| Formula | Space group | System | Theory | Remark | Result |
|---|---|---|---|---|---|
| Ag2SrSbAs (100) | No. 129 | slab thickness = 6.9 Å | DFT-PBEsol | - | work function φ 4.2 eV |
| Sn2Pt3SeS9 | No. 8 | - | rev-vdW-DF2 | - | mh* (harmonic average over directions) 0.695 m_0 |
| Ru2Ta (001) | No. 141 | slab thickness = 6.0 Å | r2SCAN+SOC | doubtful: it includes the strain energy of another functional's geometry | specific surface energy 2.9 J m⁻² |
| Ba5Ge2Bi | No. 140 | neutral Ba-site vacancy (V_Ba) (8-fold site), 32-atom supercell, referenced to the pure elements | DFT-PBEsol | - | formation energy 1.4 eV |